First-principles data

With PBEsol+SOC, we obtain for Hf2 P3 Ta1 [Immm, orthorhombic] (at 3 gigapascals) a DOS near EF (about ±0.2 eV) of 0.508 states/eV per atom.

With DFT (PBEsol), we obtain for Be3 Mg1 Se4 [P-43m, cubic] a CBM effective mass of 0.41 m_e.

With DFT (PBEsol), we obtain for Ag3 Bi4 La3 [I-43d, cubic] a formation energy from the elements of -0.7 eV per atom.

With r2SCAN+D3(BJ), we obtain for C12H8N2Te4 [P-1, triclinic] (+2% equibiaxial strain in (001)) an average volume per atom of 13 A^3/atom.